Y2Ni2Sn [No. 71] | DFT-r2SCAN | theoretical density 6.93 g/cm^3 | E_compound − E_competing phases 19 meV/atom | crystal binding energy relative to isolated atoms 4.75 eV per atom | D(E_F) 0.67 per eV per atom
YZrNi2Ge4 [No. 71] | DFT-r2SCAN | volume per atom 16.7 Å³ per atom